{"formula": "Tl2MnSnTe4", "sg": "I-42m", "xc": "HISS", "remark": "not the ground state", "calculated bandgap [eV]": 1.1}
{"formula": "HfCo2Al5", "sg": "I4/mmm", "case": "Mn_Co defect, 1 of 8 replaced", "xc": "HSE06 hybrid DFT", "remark": "doubtful: the cell isn't fully relaxed", "substitutional energy [eV]": 0.2}
{"formula": "ordered ScP0.5As0.5", "sg": "R-3m", "case": "(11-20) face, 9.4 Å thick film", "xc": "HISS", "calculated bandgap [eV]": 0.0}
{"formula": "Ti3N", "sg": "R-3c", "case": "(10-10) face, 5.9 Å thick film", "xc": "DFT (PBEsol)", "D(E) averaged from about 0.2 eV below to about 0.2 eV above E_F [states/eV per atom]": 1.075}
{"formula": "BaPdAg", "sg": "P-6m2", "case": "Cd_Ag defect, 1 of 12 replaced", "xc": "BEEF-vdW", "remark": "doubtful: it includes the strain energy of another functional's geometry", "substitutional energy [eV]": -0.3}
{"formula": "Zr2TaWSi2", "sg": "Pmn2_1", "xc": "TM", "remark": "doubtful: it includes the strain energy of another functional's geometry", "formation enthalpy [eV per atom]": -0.8}
{"formula": "ZrTe3", "sg": "P2_1/m", "case": "Se_Te defect (site 3 of 3), 1 of 24 replaced", "xc": "DFT-LDA", "D(E) averaged from about 0.4 eV below to about 0.4 eV above E_F [states/eV per atom]": 0.337}
{"formula": "BeCd3Te4", "sg": "I-42m", "xc": "WC", "remark": "doubtful: it includes the strain energy of another functional's geometry", "formation enthalpy [eV per atom]": -0.4}
{"formula": "AgAlS2", "sg": "R-3m", "case": "(11-20) face, 12.3 Å thick film", "xc": "HSE06 hybrid DFT", "calculated minimum direct band gap [eV]": 2.853, "expt.": "bulk AgAlS2 (chalcopyrite, I-42d): band gap 3.13 eV"}
{"formula": "CaSb3", "sg": "C2/m", "case": "neutral Sb vacancy (5-fold site), 32-atom cell, Sb-rich", "xc": "optB88-vdW", "remark": "doubtful: it includes the strain energy of another functional's geometry", "energy of formation [eV]": 0.6}
{"formula": "Ca2LaY", "sg": "P4mm", "case": "(110) surface, 10.5 Å film", "xc": "PET-OMat-S (machine-learned potential)", "surface energy σ [J/m²]": 0.6}
{"formula": "SnPbHgO2Cl2", "sg": "Cm", "xc": "DFT (PBEsol)", "cell volume per atom [Å3/atom]": 21}
{"formula": "IrAl6Si2", "sg": "P-62m", "case": "(10-10) face, 11.5 Å thick film", "xc": "HSE06 hybrid DFT", "remark": "doubtful: it includes the strain energy of another functional's geometry", "surface energy σ [J/m²]": 0.9}
{"formula": "ScAl2Si2", "sg": "P-3m1", "case": "(10-11) face, 9.3 Å thick film", "xc": "DFT-LDA", "D(E) averaged from about 0.2 eV below to about 0.2 eV above E_F [states/eV per atom]": 0.390}
{"formula": "GeSi5", "sg": "C222", "xc": "HSE06 hybrid DFT", "calculated largest E_g near the Fermi energy [eV]": 1.029, "calculated ε(lowest unoccupied) − ε(highest occupied) [eV]": 1.029}
{"formula": "TaBi6O12", "sg": "R-3", "case": "neutral Bi_i defect, relative to the pure elements, supercell of 38 atoms", "xc": "r2SCAN+SOC", "remark": "doubtful: it includes the strain energy of another functional's geometry", "energy of formation [eV]": 1.5}
{"formula": "TaAl", "sg": "P6_3/mmc", "case": "(11-20) face, 8.7 Å thick film", "xc": "HISS", "calculated bandgap [eV]": 0.0, "expt.": "bulk TaAl (phase not stated): band gap 0 eV (metallic, no gap)"}
{"formula": "ordered SnS0.5Se1.5", "sg": "Cm", "xc": "rVV10", "cell volume per atom [Å3/atom]": 26}
{"formula": "TaS2", "sg": "R-3m", "xc": "rVV10", "D(E) averaged from about 0.4 eV below to about 0.4 eV above E_F [states/eV per atom]": 0.483}
{"formula": "Co3GaAl3", "sg": "R-3m", "case": "neutral Al_Ga defect, relative to the pure elements, supercell of 28 atoms", "xc": "DFT (PBEsol)", "energy of formation [eV]": -0.3}
{"formula": "PbCdSnTe3", "sg": "Imm2", "case": "(010) surface, 12.6 Å film", "xc": "PET-OMAD-S (machine-learned potential)", "surface energy σ [J/m²]": 0.2}
{"formula": "TaNb2VN4", "sg": "P3m1", "case": "neutral V vacancy, 32-atom cell, from the pure elements", "xc": "SOGGA", "remark": "doubtful: it includes the strain energy of another functional's geometry", "energy of formation [eV]": 4.5}
{"formula": "NbCoTe2", "sg": "Cmce", "xc": "PBEsol+DMFT", "largest paramagnetic-state d-shell local moment at long times [μ_B]": 0.315, "largest instantaneous d-electron local moment [μ_B]": 1.738, "m*/m_band": 1.369}
{"formula": "FrCrSe2", "sg": "R3m", "case": "(11-20) face, 3.9 Å thick film", "xc": "r2SCAN meta-GGA", "work function [eV]": 3.3}